Formula; Space group; System; Functional; VRH shear modulus G [GPa]; E_VRH [GPa]
CoMn2NiSi2; P-3m1, trigonal; 2/2 SL; PET-OMat-S (machine-learned potential); 79.11; 206.2
Sc4AlGaN6; Pmmm; 1 + 1 superlattice; PET-MAD-S 1.6+D3(BJ) (machine-learned potential); 155.9; 375.5